Hf2Pt9Sb [P4/mmm], Zr substituting for Hf, 1 in 4
functional: r²SCAN
DOS within ~0.4 eV of EF: 0.373 states/eV per atom

Y2HfP3 [P-3m1], Ti substituting for Y, 1 in 8
functional: MS-B86bl
DOS within ~0.4 eV of EF: 0.301 states/eV per atom

MgYPt6 [P4/mmm, tetragonal], neutral Y-on-Pt antisite defect (next to 4 Mg and 8 Pt), 32-atom cell
functional: PBEsol
DOS within ~0.4 eV of EF: 0.606 states/eV per atom

AuIn2 [Fm-3m]
functional: PBEsol
remark: doubtful
DOS within ~0.4 eV of EF: 0.310 states/eV per atom

Ba3SrMg8 [P3m1, trigonal], neutral Sr-on-Ba antisite defect (next to 1 Ba, 12 Mg and 3 Sr), 36-atom cell
functional: PBEsol
DOS within ~0.4 eV of EF: 0.818 states/eV per atom

NbMo3Se6Te2 [P1], Sb substituting for Se (site 1 of 6), 1 in 12
functional: rVV10
remark: doubtful: it relaxed to a cell whose proportions differ from the given one's by over 8%
DOS within ~0.4 eV of EF: 0.523 states/eV per atom

TaAl2 [Pnma, orthorhombic], Mn-for-Ta substitution, 1 in 8
functional: r²SCAN
DOS within ~0.4 eV of EF: 0.351 states/eV per atom
near-EF spin polarization: -4.14 %
total magnetic moment per cell: 3.381 μB
maximum local spin moment: 3.383 μB

Sr2Zr2Sb2OF2 [I4/mmm, tetragonal], neutral F interstitial, 36-atom cell
functional: HSE06
DOS within ~0.4 eV of EF: 0.222 states/eV per atom

GdAl3C3 [P6_3/mmc, hexagonal], neutral C vacancy (5-fold site), 42-atom cell
functional: PBEsol
DOS within ~0.4 eV of EF: 0.135 states/eV per atom
near-EF spin polarization: -14.20 %
total magnetic moment per cell: 42.57 μB
maximum local spin moment: 6.931 μB

BaCu2Sb2 [P4/nmm, tetragonal], neutral Ba vacancy, 30-atom cell
functional: PBEsol
DOS within ~0.4 eV of EF: 0.369 states/eV per atom

V6MoAl [Pm-3, cubic]
functional: PBEsol
DOS within ~0.4 eV of EF: 1.047 states/eV per atom

HfNbPtS6 [P3m1, trigonal], neutral Pt-on-Nb antisite defect, 36-atom cell
functional: LDA
DOS within ~0.4 eV of EF: 0.231 states/eV per atom

Hf3Ta2NbC6 [P3m1], Zr substituting for Hf (site 2 of 3), 1 in 9
functional: PBEsol
DOS within ~0.4 eV of EF: 0.258 states/eV per atom

TiCoPtAl [I-4m2, tetragonal]
functional: HISS
remark: doubtful: the average over energy may be far from the value at the Fermi level itself, and can even change the other way
DOS within ~0.4 eV of EF: 0.095 states/eV per atom

Mg2Ag2In [P4/mbm, tetragonal]
functional: r²SCAN
remark: doubtful
DOS within ~0.4 eV of EF: 0.251 states/eV per atom

Sc4RhPd2Ga [R-3m, rhombohedral], Cu-for-Pd substitution, 1 in 8
functional: SOGGA
DOS within ~0.4 eV of EF: 0.635 states/eV per atom

perovskite Ti3AlC, Ga-for-Al substitution, 1 in 8
functional: r²SCAN+rVV10+SOC
DOS within ~0.4 eV of EF: 0.628 states/eV per atom

Sc4NS [C2/m, monoclinic], C-for-S substitution, 1 in 6
functional: HISS
DOS within ~0.4 eV of EF: 0.439 states/eV per atom

Ta6PtSn [Pm-3, cubic], neutral Pt vacancy, 32-atom cell
functional: PBEsol
DOS within ~0.4 eV of EF: 1.079 states/eV per atom

SmCoIn5 [P4/mmm, tetragonal], neutral In vacancy (12-fold site), 28-atom cell
functional: SOGGA
remark: not the ground state
DOS within ~0.4 eV of EF: 1.594 states/eV per atom
near-EF spin polarization: 66.18 %
total magnetic moment per cell: 22.91 μB
maximum local spin moment: 5.417 μB

MoAlN2 [P3m1], C substituting for N (next to 3 Al and 1 Mo), 5.56% C
functional: PBEsol
remark: doubtful: the cells may differ in a second way, such as a distortion that only some of them made, so their differences needn't come from the stated change
DOS within ~0.4 eV of EF: 0.372 states/eV per atom

ScCo2C [P6_222, hexagonal]
functional: vdW-DF-cx
DOS within ~0.4 eV of EF: 0.878 states/eV per atom

Hf5Pt3 [P6_3/mcm, hexagonal]
functional: HSE06
DOS within ~0.4 eV of EF: 0.569 states/eV per atom

La2Au4GaGe3 [C222], Si substituting for Ge (4-fold site), 1 in 9
functional: PBEsol
DOS within ~0.4 eV of EF: 0.360 states/eV per atom